First-principles data

Ru₅V₂W (space group Fmm2) by PET-OMAD-S (machine-learned potential) => enthalpy of formation -0.11 eV/atom
ordered Al₀.₅Ga₀.₅P₀.₅Sb₀.₅ (space group Cc) by DFT (LDA) (remark: doubtful: it includes the strain energy of another functional's geometry) => enthalpy of formation -0.28 eV/atom
GeLi₂PbS₃Se (space group Cm) by PET-MAD-S 1.6 (machine-learned potential) => enthalpy of formation -0.95 eV/atom
AgRbS₄Sb₂ (space group C2) by DFT (r2SCAN) => enthalpy of formation -0.52 eV/atom
PtTi₂W (space group P4/mmm) by DFT-PBEsol => enthalpy of formation -0.54 eV/atom
Ru2CoAl3 (space group P4/mmm) by PET-OMat-S (machine-learned potential) => enthalpy of formation -0.61 eV/atom
Ba3LaO4 (space group C2/m) by SevenNet-0 (machine-learned potential) => enthalpy of formation -2.68 eV/atom
PtRh₂ (space group Cmcm) by rSCAN (remark: doubtful: it includes the strain energy of another functional's geometry) => enthalpy of formation 0.05 eV/atom